## two-layer MoTe$_2$
r2SCAN+rVV10 results
normal traction–separation stiffness: 59.8 GPa/nm
shear stiffness K$_s$: 26.0 GPa/nm
vertical gap between the layers' outermost atomic centres: 3.51 Å

## P4/nmm ZrS(001) on Fm-3m CaS(100)
r2SCAN+rVV10 results
shortest distance across the interface: 3.02 Å
potential step due to the interface dipole: 0.195 eV

## P-3c1 Mg4Nb2O9(0001) on P6322 BaAl2O4(0001)
r2SCAN+rVV10 results
work of separation: 2.69 J/m2
shortest distance across the interface: 2.10 Å
potential step due to the interface dipole: -0.677 eV

## TaN(11$\bar{2}$0) (P$\bar{6}$m2) deposited on hexagonal GaN(11$\bar{2}$0)
r2SCAN+rVV10 results
shortest distance across the interface: 2.10 Å
potential step due to the interface dipole: 0.249 eV

## ZnO/Mg0.1875Cd0.1875Zn0.625O on Cd0.25Zn0.75O(0001)
HSE06 + spin-orbit coupling results
remark: this method failed a lab check: barrier for holes
ΔE$_v$ (ZnO relative to Mg$_{0.1875}$Cd$_{0.1875}$Zn$_{0.625}$O): 0.0839 eV

## Ta2W2Re (space group I4/mmm)
DFT-PBEsol results
modulus of elasticity in shear: 144 GPa
elastic modulus (E): 371 GPa

## I4/mmm MoSi2(001) on F-43m ZnS(110)
r2SCAN+rVV10 with HSE06 band edges results
remark: this method failed a lab check: a barrier's change between two metals on one substrate
Φ$_{Bn}$: 1.36 eV
Φ$_{Bp}$: 2.04 eV

## KCl(100) on an AcOBr(001) substrate
r2SCAN+rVV10 with HSE06 band edges results
ΔE$_v$ (KCl relative to AcOBr): -0.474 eV
ΔE$_c$ (KCl relative to AcOBr): 0.937 eV